DFT (r2SCAN) predicts that O21 Pa1 Rb7 Ta6 [R3] (window: 120 400) has a position of the strongest Raman peak between 120 and 400 cm⁻¹ of 227 cm^-1, a Raman efficiency of the most intense line between 120 and 400 cm⁻¹ of 647.3 10⁻⁹ per cm and steradian, a total Raman scattering efficiency in the 120–400 cm⁻¹ range (excluding LO modes) of 2666.0 10⁻⁹ per cm and steradian, an area of the most intense Raman band in the 120–400 cm⁻¹ range as a percentage of the full-spectrum area of 14 % and an ω_max(Γ) without LO-TO splitting of 839 cm^-1.
DFT-PBEsol gives F1 La1 O5 Ti2 [Cm] (window: 120 400) a position of the strongest Raman peak between 120 and 400 cm⁻¹ of 124 cm^-1, a Raman efficiency of the most intense line between 120 and 400 cm⁻¹ of 2791.4 10⁻⁹ per cm and steradian, a total Raman scattering efficiency in the 120–400 cm⁻¹ range (excluding LO modes) of 3763.5 10⁻⁹ per cm and steradian, an area of the most intense Raman band in the 120–400 cm⁻¹ range as a percentage of the full-spectrum area of 57 % and an ω_max(Γ) without LO-TO splitting of 737 cm^-1.
DFT (r2SCAN) gives B12 H3 I9 K2 [R3] (window: 120 400) a position of the strongest Raman peak between 120 and 400 cm⁻¹ of 143 cm^-1, a Raman efficiency of the most intense line between 120 and 400 cm⁻¹ of 158.5 10⁻⁹ per cm and steradian, a total Raman scattering efficiency in the 120–400 cm⁻¹ range (excluding LO modes) of 372.7 10⁻⁹ per cm and steradian, an area of the most intense Raman band in the 120–400 cm⁻¹ range as a percentage of the full-spectrum area of 19 % and an ω_max(Γ) without LO-TO splitting of 2667 cm^-1.
DFT (LDA) gives WO2F2 [Cmcm] (window: 120 400) a position of the strongest Raman peak between 120 and 400 cm⁻¹ of 307 cm^-1, a Raman efficiency of the most intense line between 120 and 400 cm⁻¹ of 1508.9 10⁻⁹ per cm and steradian, a total Raman scattering efficiency in the 120–400 cm⁻¹ range (excluding LO modes) of 3180.8 10⁻⁹ per cm and steradian, an area fraction of the most intense Raman band in the 120–400 cm⁻¹ range among all bands above 50 cm⁻¹ (excluding longitudinal modes) of 17 % and an ω_max(Γ) without LO-TO splitting of 794 cm^-1.
r²SCAN+rVV10 gives alpha-RbN3 [I4/mcm] (remark: with a line 96% as strong at 144 cm⁻¹) a position of the strongest Raman peak between 120 and 400 cm⁻¹ of 172 cm^-1.
DFT (r2SCAN) predicts that M'-type lutetium tantalate (window: 120 400) has a position of the strongest Raman peak between 120 and 400 cm⁻¹ of 281 cm^-1, a Raman efficiency of the most intense line between 120 and 400 cm⁻¹ of 97.1 10⁻⁹ per cm and steradian, a total Raman scattering efficiency in the 120–400 cm⁻¹ range (excluding LO modes) of 293.4 10⁻⁹ per cm and steradian, an area fraction of the most intense Raman band in the 120–400 cm⁻¹ range among all bands above 50 cm⁻¹ (excluding longitudinal modes) of 12 % and an ω_max(Γ) without LO-TO splitting of 815 cm^-1.
DFT (r2SCAN) predicts that Al1 Br6 Sc1 [C2] (window: 120 400) has a position of the strongest Raman peak between 120 and 400 cm⁻¹ of 171 cm^-1, a Raman efficiency of the most intense line between 120 and 400 cm⁻¹ of 228.2 10⁻⁹ per cm and steradian, a total Raman scattering efficiency in the 120–400 cm⁻¹ range (excluding LO modes) of 379.2 10⁻⁹ per cm and steradian, an area of the most intense Raman band in the 120–400 cm⁻¹ range as a percentage of the full-spectrum area of 43 % and an ω_max(Γ) without LO-TO splitting of 332 cm^-1.
r²SCAN+rVV10 gives Br5 Ga2 I1 Sr1 [P212121] (window: 120 400) a position of the strongest Raman peak between 120 and 400 cm⁻¹ of 161 cm^-1, a Raman efficiency of the most intense line between 120 and 400 cm⁻¹ of 567.3 10⁻⁹ per cm and steradian, a total Raman scattering efficiency in the 120–400 cm⁻¹ range (excluding LO modes) of 829.8 10⁻⁹ per cm and steradian, an area of the most intense Raman band in the 120–400 cm⁻¹ range as a percentage of the full-spectrum area of 39 % and an ω_max(Γ) without LO-TO splitting of 318 cm^-1.
DFT-PBE predicts that Ag1 Cl3 Ge1 [R-3] (window: 120 400) has a position of the strongest Raman peak between 120 and 400 cm⁻¹ of 147 cm^-1, a Raman efficiency of the most intense line between 120 and 400 cm⁻¹ of 993.6 10⁻⁹ per cm and steradian, a total Raman scattering efficiency in the 120–400 cm⁻¹ range (excluding LO modes) of 2748.1 10⁻⁹ per cm and steradian, an area fraction of the most intense Raman band in the 120–400 cm⁻¹ range among all bands above 50 cm⁻¹ (excluding longitudinal modes) of 20 % and an ω_max(Γ) without LO-TO splitting of 263 cm^-1.
DFT-PBEsol gives NaGaS2 [I-42d] (window: 120 400) a position of the strongest Raman peak between 120 and 400 cm⁻¹ of 263 cm^-1, a Raman efficiency of the most intense line between 120 and 400 cm⁻¹ of 353.7 10⁻⁹ per cm and steradian, a total Raman scattering efficiency in the 120–400 cm⁻¹ range (excluding LO modes) of 541.8 10⁻⁹ per cm and steradian, an area of the most intense Raman band in the 120–400 cm⁻¹ range as a percentage of the full-spectrum area of 62 % and an ω_max(Γ) without LO-TO splitting of 371 cm^-1.
r²SCAN+rVV10 gives TlGeCl3 [P21/m] (remark: with a line 86% as strong at 319 cm⁻¹) a position of the strongest Raman peak between 120 and 400 cm⁻¹ of 247 cm^-1.
r²SCAN+rVV10 predicts that Rb2KGe3Cl9 [P21/m] (window: 120 400) has a position of the strongest Raman peak between 120 and 400 cm⁻¹ of 248 cm^-1, a Raman efficiency of the most intense line between 120 and 400 cm⁻¹ of 496.9 10⁻⁹ per cm and steradian, a total Raman scattering efficiency in the 120–400 cm⁻¹ range (excluding LO modes) of 933.3 10⁻⁹ per cm and steradian, an area of the most intense Raman band in the 120–400 cm⁻¹ range as a percentage of the full-spectrum area of 48 % and an ω_max(Γ) without LO-TO splitting of 332 cm^-1.